DFT results

Crystal & Space group & System & observed & Method & Remark & Result \\
\hline
AgCuIn4 & Fmmm & Co substituting for Cu, 1 in 4 & - & LDA & - & mean density of states in a window of roughly ±0.4 eV centred on E$_F$ 0.436 states/eV per atom \\
Sr$_2$NiSbO$_6$ & Fm$\bar{3}$m, cubic & - & - & r2SCAN & - & volume per atom 12 Å3/atom \\
Rh$_2$Si & Pnma, orthorhombic & Sn incorporated on the Si sublattice, site fraction 1/8 & - & SG4 & doubtful: it includes the strain energy of another functional's geometry & substitutional energy 1.8 eV \\
ZrSnS$_2$Se$_2$ & C2/m, monoclinic & sheet, 1L & - & HSE06+D3 & - & calculated E$_g$^dir 1.683 eV \\
ZnPbSe2 & P4/mmm & - & - & r2SCAN+SOC & - & mean density of states in a window of roughly ±0.4 eV centred on E$_F$ 0.207 states/eV per atom; enthalpy of mixing ΔH$_{mix}$ from the Fm$\bar{3}$m end members PbSe and ZnSe 176.0 meV atom⁻¹ \\
ordered In$_{0.875}$Al$_{0.125}$As & R3m, rhombohedral & neutral As vacancy (site 7 of 8), supercell size: 48 atoms, reference: pure elements & - & SevenNet-0 (machine-learned potential) & - & formation energy E$_f$ 1.5 eV \\
La$_6$BiSe$_5$ & C2/m, monoclinic & - & - & HSE06 & - & calculated band gap E$_g$ 0.0 eV \\
CdSiP$_2$ (cadmium silicon diphosphide) & I$\bar{4}$2d, tetragonal & - & band gap 2.2 eV (chalcopyrite, 0 K) & RS-DDH & - & calculated maximum gap around the Fermi energy 1.922 eV; calculated HOMO-LUMO energy gap ΔE$_{HL}$ 1.922 eV \\
InCrO$_2$ & R$\bar{3}$m, rhombohedral & (11$\bar{2}$0)-oriented surface, 9.0 Å thick & - & HSE06 & - & IP 3.9 eV \\
Y3Ge2Si2 & C2/m & (001) surface, 6.7 Å film & - & r2SCAN & - & mean density of states in a window of roughly ±0.2 eV centred on E$_F$ 0.560 states/eV per atom \\
MnRuNiAl & F-43m & - & - & PBEsol & - & elastic tensor component C$_{12}$ 163.9 GPa; elastic tensor component C$_{44}$ 134.5 GPa; maximum site-projected spin moment 3.108 μ_B; ν$_{VRH}$ 0.293; longitudinal sound velocity v$_l$ (polycrystalline) 6.445 km s⁻¹; polycrystalline transverse sound velocity 3.485 km s⁻¹ \\
chalcopyrite zinc tin diphosphide & I$\bar{4}$2d, tetragonal & Ag incorporated on the Zn sublattice, site fraction 1/8 & - & r2SCAN+rVV10 & doubtful: it includes the strain energy of another functional's geometry & substitutional energy 1.7 eV \\